First-principles data

We ran SCAN+rVV10 on a (010)-oriented surface of PbSn2Te3 in Immm, No. 71 (9.5 Å film) and found that its ionization potential is 4.34 eV. We ran HSE06+D3 on a 2D sheet of InSbS2Se in P2_1/m, No. 11 (1 layer) and found that its ionization potential is 6.28 eV. We ran MS-B86bl on a (001) film of Sr2SbBr (about 10 Å thick ({100} on the underlying cubic axes)) and found that its ionization potential is 3.67 eV. We ran r²SCAN on a (010)-oriented surface of Ca2ScBiO6 in P2_1/c, No. 14 (11.5 Å film) and found that its ionization potential is 6.28 eV. When a (11-20)-oriented surface of hexagonal perovskite rubidium cobalt trichloride in P6_3/mmc, No. 194 (13.8 Å film) is calculated with r²SCAN (remark: doubtful: the run may have ended in a false, metastable or unconverged electronic or spin state), the ionization potential is 5.69 eV. When a (010)-oriented surface of Na5Cl4Br in C2/m, No. 12 (8.0 Å film) is calculated with HISS, the ionization potential is 7.48 eV. When a (100)-oriented surface of gallium monoxide (GaO) in Immm, No. 71 (9.8 Å film) is calculated with HSE06, the ionization potential is 5.19 eV. When a (010)-oriented surface of Sc3InGaN5 in Imm2, No. 44 (6.8 Å film) is calculated with r2SCAN+rVV10, the ionization potential is 4.19 eV.